First-principles data

Q: What does DFT-r2SCAN give for the (1-10) facet of triclinic O₄₀Sn₄Ti₁₅W in P1?
A: The surface energy σ is 1.2 J/m².

Q: What does DFT-r2SCAN give for orthorhombic silicon disulfide?
A: The compression modulus is 11 GPa.